Simulation summary

formula & case & functional & remark & average reaction energy per adsorbate (uncoated surface and gas as reference, negative = favourable) [eV] & energy change per unit area on reaction of the gas with the uncoated surface (negative if energy is released) [eV/nm²] & work function Φ of the uncoated substrate [eV] \\
\hline
bare Co(0001) & ordered monolayer of the alcohol C18H38O (R-OH → RO* + ½ H2, R = octadecyl), 5.44 molecules per nm², 2 per cell & rev-vdW-DF2 & not checked against measurements & -2.10 & -11.4 & 5.23 \\